DFT results

When the reaction O-H* + Ru(tmm)(CO)3 → O-Ru(CO)3(tmm·H)* (Ru(tmm)(CO)3 = tricarbonyl(trimethylenemethane)ruthenium) at a full inhibitor layer of bis(dimethylamino)dimethylsilane (bound by SiMe2(NMe2)2 + H* → SiC4H12N* + C2H7N; 0.7 per nm²) on methylated amorphous SiO2 (a model of SiOCH), with 2.8 Si-CH3 and 1.4 OH per nm² (1.45 nm² cell, gas at 10 Pa) is calculated with transition-state theory on ωB97M-V//r2SCAN+rVV10 (remark: not checked against measurements; one patch of a glass that a learned potential made; the slab may have a lower form; with estimated vibrations), the log10 of the rate constant of the reaction from the adsorbed state in s⁻¹ (250 °C) is -6.1.